Formula; Space group; System; Theory; Remark; Result
Sr8CoIrAu2; I4/mmm; -; PBEsol+DMFT; -; "largest long-lived d-shell local moment in the paramagnetic state 0.816 μ_B; largest instantaneous d-shell magnetic moment 1.265 μ_B; quasiparticle mass enhancement 1.740"
CGe9Si2; P3m1; -; PET-MAD-S 1.6 (machine-learned potential); without LO-TO splitting; highest-frequency Γ mode without LO–TO splitting 626 cm-1
Ca2MgN2; C2/m; biaxially strained by +1% in the (001) plane, cell otherwise fixed; PBEsol; -; "E_strain 1.859 meV atom⁻¹; mean in-plane stress σ∥ (positive = tensile) 1.711 GPa"
Rh2AgZn3; Cmmm; -; r2SCAN; -; average volume per atom 13.9 Å³/atom
ordered Mg0.5Hg0.5Se; I-42d; uniaxial strain ∥ [001]: +1%; PBEsol; -; frequency of the lowest Γ-point optical mode (negative values denote imaginary frequencies) 28.12 cm-1
K2BaPtO4; I-4m2; -; HSE06; doubtful; computed direct band gap 0.613 eV
CaH4O2BrCl; Cm; -; AM05; -; electron effective mass 0.46 mₑ
GaAl2P2As; P3m1; pressurized to 1 GPa; evGW@r2SCAN; -; computed direct band gap 2.978 eV